| crystal | case | method | remark | quadrupole coupling C_Q of ²H [MHz] | field-gradient asymmetry η |
|---|---|---|---|---|---|
| a-In–Ga–Zn–O with cation ratio In:Ga:Zn = 5:1:6 | H atom (of a hydroxyl; nearest O at 1.015 and 1.56 Å; its O has Zn at 1.98 Å (which has 3 O), In at 2.21 Å (6 O), In at 2.23 Å (6 O)) at an O vacancy holding two H (charge +2; as one H on metal and a hydroxyl; the missing O was bonded to 1 In, 1 Ga and 1 Zn; nearest metals Zn at 1.7 Å, Ga at 2.0 Å, In at 2.8 Å, Zn at 3.3 Å and Zn at 3.3 Å) | HSE06 on r2SCAN geometries | such values missed their lab check, which had only other elements; a learned potential made the glass | 0.158 | 0.04 |
| amorphous In-Zn-O with In:Zn = 1:1 | H atom (of a hydroxyl; nearest O at 0.972 and 1.80 Å; its O has Zn at 2.11 Å (which has 5 O), In at 2.19 Å (6 O), In at 2.40 Å (6 O)) at interstitial H (charge -1; as a hydroxyl; nearest metals Zn at 2.2 Å, Zn at 2.4 Å, In at 2.6 Å, In at 2.6 Å and In at 2.7 Å) | LAK on r2SCAN geometries | such values missed their lab check, which had only other elements; a learned potential made the glass; metals trap two of the electrons, and in HSE06 such forms are almost never as stable as charge +1; includes a lasting rearrangement of the glass | 0.266 | 0.03 |
| amorphous In-Ga-Zn oxide (In:Ga:Zn = 4:2:3) | H atom (neighbours Zn at 1.70 Å (which has 4 O), Zn at 1.71 Å (3 O); nearest O at 2.77 and 2.99 Å) at an O vacancy holding one H (charge +1; as H on metal; the missing O was bonded to 1 In, 1 Ga and 2 Zn; nearest metals Zn at 1.9 Å, Zn at 2.0 Å, Ga at 2.9 Å, Ga at 3.0 Å and In at 3.7 Å) | LAK on r2SCAN geometries | such values missed their lab check, which had only other elements; a learned potential made the glass; includes a lasting rearrangement of the glass | -0.040 | 0.72 |
| low-density a-InGaZnO₄ (ρ = 5.24 g/cm³) | H atom (neighbours Ga at 1.63 Å (which has 3 O), Zn at 1.75 Å (3 O); nearest O at 2.68 and 2.74 Å) at interstitial H (charge -1; as H on metal; nearest metals Ga at 1.6 Å, Zn at 1.7 Å, In at 3.3 Å, Ga at 3.4 Å and In at 3.4 Å) | HSE06 on r2SCAN geometries | such values missed their lab check, which had only other elements; a learned potential made the glass; usually not the lowest form at this charge | 0.054 | 0.78 |
| amorphous In-Ga-O with In:Ga = 1:1 | H atom (neighbours In at 1.89 Å (which has 4 O), In at 1.96 Å (5 O); nearest O at 2.55 and 2.56 Å) at interstitial H (charge -1; as H on metal; nearest metals In at 1.9 Å, In at 2.0 Å, Ga at 2.6 Å, In at 2.9 Å and Ga at 3.4 Å) | r2SCAN meta-GGA | such values missed their lab check, which had only other elements; a learned potential made the glass; usually not the lowest form at this charge; includes a lasting rearrangement of the glass | 0.059 | 0.04 |
| amorphous In-Ga-Zn oxide (In:Ga:Zn = 1:4:1) | H atom (of a hydroxyl; nearest O at 1.020 and 1.55 Å; its O has Ga at 1.85 Å (which has 4 O), In at 2.11 Å (5 O)) at interstitial H (charge +1; as a hydroxyl; nearest metals In at 2.4 Å, Ga at 2.5 Å, Ga at 2.6 Å, Ga at 2.8 Å and Ga at 3.0 Å) | r2SCAN meta-GGA | such values missed their lab check, which had only other elements; a learned potential made the glass | 0.150 | 0.16 |
| amorphous-phase In₂O₃ | H atom (of a hydroxyl; nearest O at 0.983 and 1.99 Å; its O has In at 2.10 Å (which has 4 O), In at 2.13 Å (5 O)) at interstitial H (charge +1; as a hydroxyl; nearest metals In at 2.7 Å, In at 2.8 Å, In at 3.1 Å, In at 3.2 Å and In at 3.2 Å) | LAK on r2SCAN geometries | such values missed their lab check, which had only other elements; a learned potential made the glass; includes a lasting rearrangement of the glass | 0.240 | 0.08 |
| amorphous In-Ga-Zn oxide (In:Ga:Zn = 3:1:2) | H atom (of a hydroxyl; nearest O at 1.024 and 1.54 Å; its O has Zn at 1.97 Å (which has 3 O), In at 2.15 Å (6 O), In at 2.35 Å (5 O)) at an O vacancy holding two H (charge +2; as one H on metal and a hydroxyl; the missing O was bonded to 1 In, 1 Ga and 2 Zn; nearest metals Zn at 1.7 Å, Ga at 2.0 Å, Zn at 2.1 Å, In at 3.0 Å and Ga at 3.4 Å) | r2SCAN meta-GGA | such values missed their lab check, which had only other elements; a learned potential made the glass; includes a lasting rearrangement of the glass | 0.140 | 0.06 |
| amorphous In-Ga-O with In:Ga = 1:5 | H atom (of a hydroxyl; nearest O at 0.965 and 2.31 Å; its O has Ga at 1.94 Å (which has 5 O), In at 2.18 Å (5 O)) at interstitial H (charge -1; as a hydroxyl; nearest metals Ga at 2.4 Å, Ga at 2.7 Å, In at 2.7 Å, Ga at 2.9 Å and Ga at 3.6 Å) | LAK on r2SCAN geometries | such values missed their lab check, which had only other elements; a learned potential made the glass; metals trap two of the electrons, and in HSE06 such forms are almost never as stable as charge +1; includes a lasting rearrangement of the glass | 0.304 | 0.06 |
| amorphous Ga2O3 | H atom (of a hydroxyl; nearest O at 0.970 and 2.25 Å; its O has Ga at 1.86 Å (which has 5 O), Ga at 1.95 Å (5 O)) at interstitial H (charge +1; as a hydroxyl; nearest metals Ga at 2.3 Å, Ga at 2.3 Å, Ga at 2.8 Å, Ga at 2.8 Å and Ga at 3.2 Å) | HSE06 on r2SCAN geometries | such values missed their lab check, which had only other elements; a learned potential made the glass | 0.285 | 0.07 |
| amorphous In-Zn-O with In:Zn = 5:1 | H atom (of a hydroxyl; nearest O at 1.000 and 1.62 Å; its O has Zn at 2.03 Å (which has 5 O), In at 2.18 Å (6 O), In at 2.36 Å (6 O)) at interstitial H (charge -1; as a hydroxyl; nearest metals Zn at 2.5 Å, In at 2.6 Å, In at 2.8 Å, In at 2.9 Å and In at 2.9 Å) | r2SCAN meta-GGA | such values missed their lab check, which had only other elements; a learned potential made the glass; it may ionize in a larger cell; metals trap two of the electrons, and in HSE06 such forms are almost never as stable as charge +1; includes a lasting rearrangement of the glass | 0.190 | 0.02 |
| amorphous In-Ga-Zn oxide (In:Ga:Zn = 5:1:3) | H atom (neighbours Zn at 1.66 Å (which has 4 O), Ga at 1.70 Å (4 O); nearest O at 2.38 and 2.48 Å) at interstitial H (charge -1; as H on metal; nearest metals Zn at 1.7 Å, Ga at 1.7 Å, Zn at 2.8 Å, Zn at 2.9 Å and Ga at 3.1 Å) | LAK on r2SCAN geometries | such values missed their lab check, which had only other elements; a learned potential made the glass; usually not the lowest form at this charge; includes a lasting rearrangement of the glass | 0.074 | 0.33 |
| a-In–Ga–Zn–O with cation ratio In:Ga:Zn = 2:2:1 | H atom (of a hydroxyl; nearest O at 0.976 and 2.23 Å; its O has Ga at 1.96 Å (which has 5 O), In at 2.37 Å (5 O), In at 2.40 Å (6 O)) at interstitial H (charge +1; as a hydroxyl; nearest metals Ga at 2.4 Å, In at 2.6 Å, In at 2.7 Å, In at 3.0 Å and Ga at 3.3 Å) | r2SCAN meta-GGA | such values missed their lab check, which had only other elements; a learned potential made the glass; includes a lasting rearrangement of the glass | 0.266 | 0.05 |
| a-In–Ga–Zn–O with cation ratio In:Ga:Zn = 10:1:1 | H atom (neighbours Ga at 1.63 Å (which has 3 O), In at 2.39 Å (5 O); nearest O at 2.76 and 2.83 Å) at an O vacancy holding one H (charge +1; as H on metal; the missing O was bonded to 2 In and 1 Ga; nearest metals Ga at 2.0 Å, In at 2.4 Å, In at 2.7 Å, In at 3.1 Å and In at 3.3 Å) | LAK on r2SCAN geometries | such values missed their lab check, which had only other elements; a learned potential made the glass | 0.066 | 0.12 |
| amorphous In-Ga-Zn oxide (In:Ga:Zn = 3:1:1) | H atom (of a hydroxyl; nearest O at 0.972 and 2.05 Å; its O has In at 2.20 Å (which has 5 O), In at 2.26 Å (5 O), In at 2.36 Å (4 O)) at an O vacancy holding two H (charge +2; as one H on metal and a hydroxyl; the missing O was bonded to 2 In and 2 Zn; nearest metals In at 2.0 Å, Zn at 2.2 Å, In at 2.4 Å, Zn at 2.7 Å and Zn at 3.1 Å) | LAK on r2SCAN geometries | such values missed their lab check, which had only other elements; a learned potential made the glass | 0.276 | 0.03 |
| a-In–Ga–Zn–O with cation ratio In:Ga:Zn = 2:1:2 | H atom (of a hydroxyl; nearest O at 1.020 and 1.52 Å; its O has Ga at 1.88 Å (which has 4 O), Zn at 2.03 Å (4 O), Zn at 2.14 Å (6 O)) at interstitial H (charge +1; as a hydroxyl; nearest metals Ga at 2.3 Å, Ga at 2.3 Å, Zn at 2.7 Å, In at 2.8 Å and Zn at 3.0 Å) | r2SCAN meta-GGA | such values missed their lab check, which had only other elements; a learned potential made the glass | 0.149 | 0.04 |